Relaxed structures from a DFT study of the etch step (*Cl)2(*O)2(*OH)InCl → the surface without it + InCl3(g) (InCl3 leaving; once the site has reacted with 3 HCl) on bare bixbyite In2O3(111)

They can include metastable forms, forms that only their symmetry keeps from distorting, and reference structures, such as a clean host or a free molecule. Many lattices were held, and may come from another functional. Learned potentials proposed many of the starting structures, and made any amorphous part.

A slab (3 Cl, 3 H, 48 In and 72 O atoms), relaxed in r2SCAN+rVV10 with the first 40 atoms held:
126
Lattice="14.3236 0 0 -7.1618 12.4046 0 0 0 25" pbc="T T F"
O -0.072 6.263 6
O 1.769 9.211 6
O -1.705 9.331 6
O 3.417 6.011 6.369
O -3.668 6.436 6.37
O 0.243 12.359 6.369
O 10.505 0.03 6.508
O 8.788 2.981 6.468
O 1.933 3.287 6.508
O 5.347 3.3 6.468
O 7.343 6.12 6.468
O 9.039 9.083 6.508
In -0.003 8.268 6.784
In 6.966 1.944 6.857
In 9.152 5.06 6.857
In 5.36 5.396 6.857
In -1.804 5.543 6.966
In 3.259 8.071 6.965
In -1.463 11.191 6.966
In 10.611 2.016 7.104
In 3.6 2.203 7.105
In 1.517 5.307 7.093
In 7.267 8.181 7.105
In -3.327 8.433 7.094
In 1.802 11.065 7.093
In 0.326 2.225 7.333
In -5.4 11.005 7.333
In 5.066 11.575 7.333
O 1.904 0.682 7.372
O 12.775 1.308 7.37
O 6.798 10.41 7.373
O 5.116 0.781 7.595
O 11.085 4.04 7.595
O 5.277 7.579 7.595
O -0.346 4.232 7.854
O 3.665 9.989 7.854
O -3.326 10.585 7.854
O 1.596 7.308 8.069
O -1.633 7.364 8.07
O 0.03 10.133 8.069
O 5.465 5.043 8.949
O 7.239 2.209 8.953
O 8.807 5.177 8.953
O 10.521 1.819 9.238
O 3.462 2.378 9.231
O 7.465 8.215 9.253
O 1.936 4.862 9.365
O -3.94 8.284 9.356
O 2.015 11.635 9.408
O 0.279 1.967 9.488
O -5.607 11.138 9.476
O 5.267 11.676 9.505
In 2.05 0.823 9.821
In 5.359 1.284 9.76
In 12.552 1.351 9.83
In 10.524 3.988 9.765
In 5.599 7.114 9.753
In 6.856 10.221 9.839
In 0.005 4.14 9.979
In 7.163 4.137 9.974
In -3.577 10.328 9.972
In 3.567 10.339 10.006
In 1.764 6.921 10.136
In -2.056 7.436 10.125
In 0.309 10.445 10.136
In 8.714 1.147 10.24
In 3.802 4.268 10.183
In 8.97 6.972 10.209
O -1.6 9.516 10.434
O -0.304 6.272 10.475
O 1.979 9.003 10.554
O 5.151 9.054 10.602
O -3.267 12.377 10.59
O 6.806 0.062 10.68
O -1.927 3.345 10.651
O 10.874 5.858 10.726
O 3.826 6.427 10.71
O 5.511 3.11 10.988
O 8.873 3.282 10.989
O 7.092 6.084 11.003
O 1.609 0.893 11.871
O 7.099 10.522 11.92
O 12.639 0.839 11.973
O 0.363 4.033 12.104
O -3.834 10.085 12.095
H 11.807 0.395 12.226
O 9.013 0.79 12.316
O 3.237 4.183 12.344
O 0.34 10.279 12.342
O 9.231 7.465 12.356
O 1.57 6.923 12.536
In -0.314 6.087 12.627
O -1.908 7.596 12.553
In -1.734 9.673 12.596
O 3.584 10.647 12.663
In 2.054 9.044 12.76
In 5.407 9.412 12.808
In 7.119 0.058 12.855
In -1.471 3.017 12.859
In 10.727 6.026 12.87
In 3.729 6.171 12.856
In -3.794 12.224 12.862
In 1.804 2.712 12.991
In 8.667 9.451 13.006
In 8.86 2.824 13.083
In 5.155 3.162 13.109
In 7.366 6.267 13.123
In -7.084 12.385 13.143
O 3.888 8.1 13.442
O -1.848 11.583 13.441
O 6.908 2.125 13.534
O 8.971 4.938 13.497
O -1.878 5.029 13.481
O 5.553 5.226 13.493
O 3.625 1.807 13.617
O 10.918 2.672 13.631
O 6.987 8.272 13.632
O 0.035 1.968 13.93
O -5.427 11.323 13.968
O 5.724 11.263 14.27
H 10.906 2.034 14.363
In 3.513 11.129 14.761
Cl 1.395 9.65 15.128
H 6.071 10.973 15.134
Cl 9.6 0.724 15.532
Cl 4.484 10.083 16.68

A slab (3 Cl, 3 H, 48 In and 72 O atoms), relaxed in r2SCAN+rVV10 with the first 40 atoms held:
126
Lattice="14.3236 0 0 -7.1618 12.4046 0 0 0 25" pbc="T T F"
O -0.072 6.263 6
O 1.769 9.211 6
O -1.705 9.331 6
O 3.417 6.011 6.369
O -3.668 6.436 6.37
O 0.243 12.359 6.369
O 10.505 0.03 6.508
O 8.788 2.981 6.468
O 1.933 3.287 6.508
O 5.347 3.3 6.468
O 7.343 6.12 6.468
O 9.039 9.083 6.508
In -0.003 8.268 6.784
In 6.966 1.944 6.857
In 9.152 5.06 6.857
In 5.36 5.396 6.857
In -1.804 5.543 6.966
In 3.259 8.071 6.965
In -1.463 11.191 6.966
In 10.611 2.016 7.104
In 3.6 2.203 7.105
In 1.517 5.307 7.093
In 7.267 8.181 7.105
In -3.327 8.433 7.094
In 1.802 11.065 7.093
In 0.326 2.225 7.333
In -5.4 11.005 7.333
In 5.066 11.575 7.333
O 1.904 0.682 7.372
O 12.775 1.308 7.37
O 6.798 10.41 7.373
O 5.116 0.781 7.595
O 11.085 4.04 7.595
O 5.277 7.579 7.595
O -0.346 4.232 7.854
O 3.665 9.989 7.854
O -3.326 10.585 7.854
O 1.596 7.308 8.069
O -1.633 7.364 8.07
O 0.03 10.133 8.069
O 7.227 2.202 8.965
O 5.445 5.033 8.954
O 8.806 5.164 8.952
O 10.52 1.821 9.247
O 3.459 2.388 9.236
O 7.507 8.193 9.229
O 1.922 4.872 9.386
O -3.92 8.291 9.369
O 1.985 11.659 9.376
O 0.274 1.973 9.495
O -5.599 11.138 9.476
O 5.301 11.688 9.476
In 5.607 7.087 9.736
In 2.046 0.827 9.816
In 5.352 1.291 9.766
In 12.55 1.338 9.848
In 10.524 3.982 9.765
In 6.86 10.206 9.789
In -0.004 4.14 9.992
In 7.154 4.13 9.972
In -3.573 10.338 9.971
In 3.573 10.372 10.025
In 1.748 6.944 10.139
In -2.05 7.443 10.126
In 0.309 10.454 10.135
In 3.782 4.28 10.21
In 8.978 6.963 10.195
In 8.717 1.14 10.259
O -0.31 6.276 10.495
O 1.912 9.012 10.525
O 5.205 9 10.499
O -1.592 9.529 10.461
O -3.274 12.386 10.596
O 6.792 0.054 10.704
O 12.388 3.327 10.678
O 10.874 5.856 10.727
O 3.807 6.445 10.731
O 5.495 3.118 11.01
O 8.866 3.283 10.989
O 7.094 6.069 10.996
O 1.595 0.901 11.87
O 7.081 10.557 11.882
O 12.572 0.789 12.006
O 0.332 4.044 12.129
O -3.852 10.108 12.1
H 11.784 0.227 12.187
O 3.681 10.668 12.15
O 9.213 7.479 12.342
O 8.958 0.83 12.368
O 3.202 4.218 12.374
O 0.335 10.286 12.449
In -0.313 6.106 12.646
O 1.548 7.015 12.608
O -1.926 7.608 12.579
In -1.753 9.684 12.609
In 2.145 9.228 12.718
In 5.354 9.44 12.677
In 7.073 0.09 12.869
In -1.537 3.017 12.879
In 10.711 6.049 12.869
In 3.662 6.245 12.873
In -3.83 12.237 12.868
In 1.769 2.723 12.994
In 8.634 9.462 12.956
In 8.816 2.872 13.078
In 5.114 3.21 13.127
In 7.33 6.296 13.108
In -7.132 12.389 13.096
O -1.902 5.038 13.478
O 8.939 4.974 13.503
O 5.498 5.29 13.498
O 3.849 8.198 13.491
O -1.882 11.595 13.465
O 3.591 1.823 13.623
O 6.867 2.168 13.582
O 6.935 8.308 13.578
O 10.851 2.672 13.696
O -0.018 1.948 13.912
O -5.502 11.322 13.964
H 10.912 1.993 14.39
O 5.753 11.001 14.395
H 6.432 10.539 14.92
Cl 1.897 10.401 15.16
In 4.129 11.08 15.791
Cl 11.075 0.957 16.309
Cl 5.015 9.6 17.351

A slab (3 Cl, 3 H, 48 In and 72 O atoms), relaxed in r2SCAN+rVV10 with the first 40 atoms held:
126
Lattice="14.3236 0 0 -7.1618 12.4046 0 0 0 25" pbc="T T F"
O -0.072 6.263 6
O 1.769 9.211 6
O -1.705 9.331 6
O 3.417 6.011 6.369
O -3.668 6.436 6.37
O 0.243 12.359 6.369
O 10.505 0.03 6.508
O 8.788 2.981 6.468
O 1.933 3.287 6.508
O 5.347 3.3 6.468
O 7.343 6.12 6.468
O 9.039 9.083 6.508
In -0.003 8.268 6.784
In 6.966 1.944 6.857
In 9.152 5.06 6.857
In 5.36 5.396 6.857
In -1.804 5.543 6.966
In 3.259 8.071 6.965
In -1.463 11.191 6.966
In 10.611 2.016 7.104
In 3.6 2.203 7.105
In 1.517 5.307 7.093
In 7.267 8.181 7.105
In -3.327 8.433 7.094
In 1.802 11.065 7.093
In 0.326 2.225 7.333
In -5.4 11.005 7.333
In 5.066 11.575 7.333
O 1.904 0.682 7.372
O 12.775 1.308 7.37
O 6.798 10.41 7.373
O 5.116 0.781 7.595
O 11.085 4.04 7.595
O 5.277 7.579 7.595
O -0.346 4.232 7.854
O 3.665 9.989 7.854
O -3.326 10.585 7.854
O 1.596 7.308 8.069
O -1.633 7.364 8.07
O 0.03 10.133 8.069
O 8.811 5.17 8.949
O 7.22 2.217 8.96
O 5.434 5.037 8.959
O 10.522 1.824 9.246
O 3.452 2.393 9.242
O 7.51 8.191 9.228
O 1.93 4.87 9.404
O -3.915 8.294 9.368
O 1.975 11.666 9.364
O 0.269 1.972 9.5
O -5.594 11.142 9.469
O 5.287 11.684 9.48
In 5.618 7.081 9.733
In 2.038 0.829 9.837
In 5.339 1.301 9.766
In 10.53 3.984 9.767
In 6.864 10.213 9.763
In 12.544 1.329 9.867
In -0.008 4.132 10.003
In 7.156 4.134 9.97
In -3.573 10.34 9.976
In 3.543 10.363 10.016
In 1.758 6.927 10.139
In -2.037 7.448 10.125
In 0.287 10.48 10.128
In 8.707 1.154 10.243
In 3.784 4.285 10.24
In 8.99 6.964 10.19
O -0.308 6.263 10.505
O 1.872 8.999 10.501
O 5.2 9.005 10.463
O -1.599 9.53 10.467
O -3.283 12.389 10.603
O 6.78 0.08 10.695
O 12.387 3.313 10.699
O 10.893 5.859 10.721
O 3.836 6.467 10.785
O 5.492 3.129 11.018
O 8.87 3.301 10.987
O 7.107 6.064 10.989
O 7.11 10.56 11.848
O 1.571 0.881 11.89
O 12.554 0.757 12.028
O 0.328 4.033 12.148
O -3.846 10.103 12.109
O 3.618 10.582 12.145
H 11.758 0.213 12.215
O 8.957 0.85 12.333
O 9.242 7.472 12.337
O 3.203 4.226 12.408
O 0.322 10.347 12.404
O 1.607 6.974 12.545
O -1.883 7.607 12.59
In 5.392 9.445 12.593
In -1.744 9.695 12.624
In -0.296 6.089 12.655
In 2.044 9.176 12.683
In 7.076 0.112 12.871
In -1.552 2.994 12.912
In 10.738 6.06 12.863
In 3.682 6.272 12.923
In -3.842 12.229 12.879
In 1.762 2.706 13.005
In 8.637 9.449 12.952
In 8.837 2.871 13.08
In 5.105 3.211 13.136
In 7.357 6.268 13.096
In 7.159 12.349 13.147
O -1.905 5.019 13.489
O 8.974 4.964 13.498
O 5.498 5.309 13.513
O 6.934 8.269 13.501
O -1.884 11.61 13.464
O 3.586 1.816 13.629
O 6.873 2.189 13.571
O 3.877 8.303 13.643
O 10.857 2.557 13.761
O -0.027 1.924 13.926
H 10.843 1.625 14.047
O -5.511 11.299 13.974
O 5.677 10.814 14.361
H 6.347 10.409 14.939
Cl 1.363 9.031 15.202
In 3.782 9.913 15.288
Cl 2.864 12.129 15.288
Cl 4.874 8.96 17.109

A slab (3 Cl, 3 H, 48 In and 72 O atoms), relaxed in r2SCAN+rVV10 with the first 40 atoms held:
126
Lattice="14.3236 0 0 -7.1618 12.4046 0 0 0 25" pbc="T T F"
O -0.072 6.263 6
O 1.769 9.211 6
O -1.705 9.331 6
O 3.417 6.011 6.369
O -3.668 6.436 6.37
O 0.243 12.359 6.369
O 10.505 0.03 6.508
O 8.788 2.981 6.468
O 1.933 3.287 6.508
O 5.347 3.3 6.468
O 7.343 6.12 6.468
O 9.039 9.083 6.508
In -0.003 8.268 6.784
In 6.966 1.944 6.857
In 9.152 5.06 6.857
In 5.36 5.396 6.857
In -1.804 5.543 6.966
In 3.259 8.071 6.965
In -1.463 11.191 6.966
In 10.611 2.016 7.104
In 3.6 2.203 7.105
In 1.517 5.307 7.093
In 7.267 8.181 7.105
In -3.327 8.433 7.094
In 1.802 11.065 7.093
In 0.326 2.225 7.333
In -5.4 11.005 7.333
In 5.066 11.575 7.333
O 1.904 0.682 7.372
O 12.775 1.308 7.37
O 6.798 10.41 7.373
O 5.116 0.781 7.595
O 11.085 4.04 7.595
O 5.277 7.579 7.595
O -0.346 4.232 7.854
O 3.665 9.989 7.854
O -3.326 10.585 7.854
O 1.596 7.308 8.069
O -1.633 7.364 8.07
O 0.03 10.133 8.069
O 7.234 2.204 8.959
O 5.441 5.046 8.957
O 8.814 5.169 8.951
O 10.526 1.826 9.248
O 3.455 2.38 9.233
O 7.501 8.196 9.229
O 1.921 4.873 9.38
O -3.918 8.294 9.369
O 1.992 11.658 9.384
O 0.278 1.977 9.498
O -5.594 11.143 9.47
O 5.291 11.679 9.482
In 2.039 0.825 9.843
In 5.35 1.293 9.758
In 10.533 3.989 9.768
In 5.601 7.103 9.756
In 6.865 10.206 9.803
In 12.556 1.335 9.851
In -0.004 4.137 10
In 7.157 4.133 9.96
In -3.577 10.341 9.978
In 3.571 10.343 10.019
In 1.742 6.933 10.133
In -2.046 7.448 10.123
In 0.3 10.471 10.127
In 3.787 4.272 10.186
In 8.978 6.972 10.193
In 8.727 1.147 10.256
O -0.317 6.271 10.504
O 1.88 9.006 10.497
O -1.588 9.529 10.47
O 5.209 9.007 10.553
O -3.269 12.39 10.606
O 6.798 0.071 10.699
O 12.394 3.331 10.681
O 10.873 5.869 10.733
O 3.802 6.449 10.762
O 5.514 3.111 10.999
O 8.866 3.289 10.983
O 7.104 6.069 10.984
O 1.587 0.894 11.897
O 7.134 10.565 11.868
O 12.597 0.793 11.989
O 0.333 4.061 12.147
O -3.842 10.095 12.103
H 11.838 0.203 12.177
O 3.607 10.579 12.156
O 3.199 4.146 12.301
O 8.964 0.847 12.379
O 9.201 7.489 12.355
O 0.328 10.327 12.452
O 1.563 7.031 12.556
O -1.906 7.608 12.603
In -1.756 9.692 12.619
In -0.317 6.096 12.657
In 2.078 9.201 12.673
In 5.382 9.57 12.755
In 7.06 0.119 12.855
In -1.537 3.01 12.897
In 3.605 6.14 12.884
In 10.713 6.075 12.869
In -3.826 12.238 12.88
In 1.766 2.713 13.017
In 8.629 9.473 12.987
In 8.803 2.911 13.073
In 5.11 3.194 13.114
In 7.322 6.309 13.089
In -7.125 12.374 13.188
O -1.93 5.022 13.492
O 8.946 4.988 13.51
O 5.498 5.282 13.463
O -1.875 11.606 13.473
H 10.786 1.542 13.608
O 3.599 1.822 13.65
O 6.872 2.178 13.588
O 3.886 8.16 13.595
O 6.903 8.306 13.583
O 10.844 2.508 13.671
O -0.01 1.97 13.936
O -5.44 11.319 13.99
O 5.716 11.167 14.227
H 6.064 10.866 15.076
Cl 1.49 9.368 15.355
Cl 2.756 5.725 15.484
In 3.499 8.038 15.623
Cl 5.011 8.644 17.245

A slab (3 H, 47 In and 72 O atoms), relaxed in r2SCAN+rVV10 with the first 40 atoms held:
122
Lattice="14.3236 0 0 -7.1618 12.4046 0 0 0 25" pbc="T T F"
O -0.072 6.263 6
O 1.769 9.211 6
O -1.705 9.331 6
O 3.417 6.011 6.369
O -3.668 6.436 6.37
O 0.243 12.359 6.369
O 10.505 0.03 6.508
O 8.788 2.981 6.468
O 1.933 3.287 6.508
O 5.347 3.3 6.468
O 7.343 6.12 6.468
O 9.039 9.083 6.508
In -0.003 8.268 6.784
In 6.966 1.944 6.857
In 9.152 5.06 6.857
In 5.36 5.396 6.857
In -1.804 5.543 6.966
In 3.259 8.071 6.965
In -1.463 11.191 6.966
In 10.611 2.016 7.104
In 3.6 2.203 7.105
In 1.517 5.307 7.093
In 7.267 8.181 7.105
In -3.327 8.433 7.094
In 1.802 11.065 7.093
In 0.326 2.225 7.333
In -5.4 11.005 7.333
In 5.066 11.575 7.333
O 1.904 0.682 7.372
O 12.775 1.308 7.37
O 6.798 10.41 7.373
O 5.116 0.781 7.595
O 11.085 4.04 7.595
O 5.277 7.579 7.595
O -0.346 4.232 7.854
O 3.665 9.989 7.854
O -3.326 10.585 7.854
O 1.596 7.308 8.069
O -1.633 7.364 8.07
O 0.03 10.133 8.069
O 7.226 2.196 8.97
O 5.445 5.042 8.958
O 8.808 5.171 8.951
O 10.518 1.826 9.244
O 3.458 2.384 9.24
O 7.508 8.195 9.228
O 1.92 4.864 9.383
O -3.909 8.297 9.375
O 1.988 11.658 9.371
O 0.27 1.971 9.497
O -5.593 11.138 9.473
O 5.303 11.689 9.478
In 2.036 0.824 9.834
In 5.351 1.288 9.766
In 10.525 3.99 9.76
In 5.605 7.109 9.751
In 6.863 10.205 9.823
In 12.544 1.334 9.854
In -0.009 4.132 9.987
In 7.154 4.136 9.968
In -3.571 10.34 9.981
In 3.587 10.358 10.017
In 1.735 6.924 10.132
In -2.043 7.451 10.124
In 0.314 10.462 10.123
In 8.724 1.141 10.249
In 3.784 4.281 10.207
In 8.977 6.974 10.195
O -0.322 6.266 10.496
O 1.873 9.003 10.493
O 5.211 9.008 10.547
O -1.565 9.534 10.491
O -3.269 12.388 10.604
O 6.798 0.039 10.713
O 12.382 3.336 10.669
O 10.876 5.867 10.723
O 3.798 6.451 10.727
O 5.502 3.116 11.009
O 8.869 3.294 10.986
O 7.097 6.068 10.996
O 1.587 0.9 11.888
O 7.112 10.577 11.883
O 12.557 0.859 12.02
O 0.324 4.038 12.121
O -3.833 10.093 12.105
O 3.618 10.653 12.118
H 11.77 0.335 12.281
O 9.207 7.49 12.343
O 8.968 0.855 12.357
O 3.209 4.227 12.37
In -0.323 6.079 12.645
O 1.543 6.99 12.586
O -1.916 7.599 12.598
In 2.153 9.178 12.641
In -1.741 9.684 12.632
O 0.375 10.278 12.595
In 5.338 9.563 12.808
In 7.079 0.108 12.865
In -1.532 2.978 12.867
In 10.714 6.069 12.852
In 3.681 6.26 12.866
In -3.821 12.241 12.87
In 1.779 2.725 12.991
In 8.622 9.484 12.978
In 8.824 2.877 13.069
In 5.122 3.219 13.121
In 7.335 6.321 13.103
In -7.127 12.382 13.19
O -1.921 5.014 13.505
O 8.952 4.985 13.529
O 5.505 5.299 13.506
O 3.818 8.214 13.519
O -1.866 11.607 13.465
O 3.609 1.833 13.622
O 6.879 2.177 13.593
O 6.925 8.316 13.588
O 10.844 2.725 13.819
O 0.012 1.983 13.941
O -5.428 11.331 13.985
O 5.732 11.189 14.232
H 10.911 3.411 14.498
H 6.071 10.888 15.083

A slab (3 H, 47 In and 72 O atoms), relaxed in r2SCAN+rVV10 with the first 40 atoms held:
122
Lattice="14.3236 0 0 -7.1618 12.4046 0 0 0 25" pbc="T T F"
O -0.072 6.263 6
O 1.769 9.211 6
O -1.705 9.331 6
O 3.417 6.011 6.369
O -3.668 6.436 6.37
O 0.243 12.359 6.369
O 10.505 0.03 6.508
O 8.788 2.981 6.468
O 1.933 3.287 6.508
O 5.347 3.3 6.468
O 7.343 6.12 6.468
O 9.039 9.083 6.508
In -0.003 8.268 6.784
In 6.966 1.944 6.857
In 9.152 5.06 6.857
In 5.36 5.396 6.857
In -1.804 5.543 6.966
In 3.259 8.071 6.965
In -1.463 11.191 6.966
In 10.611 2.016 7.104
In 3.6 2.203 7.105
In 1.517 5.307 7.093
In 7.267 8.181 7.105
In -3.327 8.433 7.094
In 1.802 11.065 7.093
In 0.326 2.225 7.333
In -5.4 11.005 7.333
In 5.066 11.575 7.333
O 1.904 0.682 7.372
O 12.775 1.308 7.37
O 6.798 10.41 7.373
O 5.116 0.781 7.595
O 11.085 4.04 7.595
O 5.277 7.579 7.595
O -0.346 4.232 7.854
O 3.665 9.989 7.854
O -3.326 10.585 7.854
O 1.596 7.308 8.069
O -1.633 7.364 8.07
O 0.03 10.133 8.069
O 7.226 2.194 8.971
O 5.442 5.043 8.957
O 8.809 5.169 8.952
O 10.518 1.825 9.247
O 3.459 2.385 9.239
O 7.508 8.194 9.228
O 1.917 4.865 9.385
O -3.911 8.297 9.376
O 1.987 11.662 9.378
O 0.278 1.975 9.493
O -5.592 11.138 9.473
O 5.304 11.685 9.471
In 2.04 0.824 9.831
In 5.353 1.291 9.766
In 12.554 1.335 9.845
In 10.527 3.986 9.767
In 5.603 7.109 9.75
In 6.864 10.203 9.819
In -0.011 4.131 9.99
In 7.151 4.136 9.963
In -3.57 10.34 9.982
In 3.588 10.359 10.011
In 1.732 6.927 10.133
In -2.047 7.449 10.124
In 0.312 10.467 10.125
In 3.781 4.283 10.206
In 8.976 6.972 10.196
In 8.728 1.143 10.266
O -0.325 6.268 10.495
O 1.877 9.008 10.493
O 5.209 9.007 10.549
O -1.563 9.532 10.491
O -3.264 12.388 10.603
O 6.801 0.047 10.721
O 12.386 3.329 10.672
O 10.871 5.867 10.728
O 3.795 6.453 10.726
O 5.498 3.121 11.01
O 8.859 3.29 10.985
O 7.095 6.069 10.996
O 1.595 0.901 11.884
O 7.118 10.563 11.88
O 12.594 0.791 11.978
O 0.322 4.043 12.126
O -3.83 10.095 12.106
O 3.63 10.677 12.113
H 11.857 0.162 12.151
O 9.203 7.493 12.345
O 8.953 0.857 12.391
O 3.202 4.232 12.371
In -0.33 6.078 12.643
O 1.537 6.996 12.585
O -1.918 7.599 12.604
In 2.154 9.192 12.637
In -1.741 9.684 12.633
O 0.374 10.283 12.593
In 5.342 9.563 12.806
In 7.065 0.118 12.875
In -1.546 2.991 12.886
In 10.708 6.073 12.863
In 3.669 6.268 12.864
In -3.822 12.243 12.87
In 1.771 2.726 12.99
In 8.626 9.483 12.981
In 8.793 2.924 13.077
In 5.106 3.229 13.122
In 7.322 6.331 13.101
In -7.122 12.379 13.173
O -1.94 5.005 13.482
O 8.941 4.997 13.52
O 5.494 5.31 13.504
O 3.813 8.227 13.513
O -1.87 11.606 13.471
H 10.761 1.53 13.551
O 3.601 1.836 13.625
O 6.861 2.192 13.595
O 6.923 8.322 13.6
O 10.834 2.493 13.657
O -0.001 1.976 13.928
O -5.43 11.332 13.983
O 5.717 11.205 14.222
H 6.05 10.911 15.078
